crystal  symmetry  experimental value  functional  result
aluminum nitride (AlN)  -  density 3.26 g/cm³ (wurtzite, 300 K), cohesive energy 5.76 eV per atom (heats of formation)  DFT (r2SCAN)  density 3.28 g/cm³; signed distance to the hull of all other phases (positive above) -1634 meV/atom; atomisation energy per atom 5.83 eV per atom
cubic ClS15Zn16  #217  -  DFT (r2SCAN)  density 4.05 g/cm³; signed distance to the hull of all other phases (positive above) 67 meV/atom; atomisation energy per atom 3.08 eV per atom; N(EF) 0.13 per eV per atom
M'-yttrium tantalate  -  YTaO4 (M' monoclinic, P2/c): density 7.55 g/cm³ (lightly doped phosphor)  DFT (r2SCAN)  density 7.52 g/cm³; signed distance to the hull of all other phases (positive above) -65 meV/atom; atomisation energy per atom 7.44 eV per atom
LuGaCl  P-3m1  -  r2SCAN+rVV10  density 6.83 g/cm³; signed distance to the hull of all other phases (positive above) 55 meV/atom; atomisation energy per atom 4.47 eV per atom; N(EF) 0.08 per eV per atom
cubic AsS15Zn16  #217  -  DFT (r2SCAN)  density 4.21 g/cm³; signed distance to the hull of all other phases (positive above) 42 meV/atom; atomisation energy per atom 3.10 eV per atom; N(EF) 0.28 per eV per atom
tetragonal CrMg26O27  #139  -  DFT (r2SCAN)  density 3.69 g/cm³; signed distance to the hull of all other phases (positive above) 24 meV/atom; atomisation energy per atom 5.23 eV per atom
tetragonal tantalum borate (TaBO4)  #141  density 7.86 g/cm³ (behierite)  DFT (r2SCAN)  density 8.00 g/cm³; signed distance to the hull of all other phases (positive above) -64 meV/atom; atomisation energy per atom 7.14 eV per atom
Heusler Cu2ZrAl  Fm-3m  -  r2SCAN+rVV10  density 6.88 g/cm³; signed distance to the hull of all other phases (positive above) 7 meV/atom; atomisation energy per atom 4.89 eV per atom; N(EF) 0.30 per eV per atom
cubic Ca15PdS16  #229  -  DFT (r2SCAN)  density 2.79 g/cm³; signed distance to the hull of all other phases (positive above) 54 meV/atom; atomisation energy per atom 4.86 eV per atom
trigonal AlGeHSr  #156  -  r2SCAN+rVV10  density 4.08 g/cm³; signed distance to the hull of all other phases (positive above) -63 meV/atom; atomisation energy per atom 3.65 eV per atom
orthorhombic osmium diboride  -  density 12.83 g/cm³ (orthorhombic, theoretical density from lattice)  r2SCAN+rVV10  density 12.86 g/cm³; signed distance to the hull of all other phases (positive above) -5 meV/atom; atomisation energy per atom 7.23 eV per atom; N(EF) 0.18 per eV per atom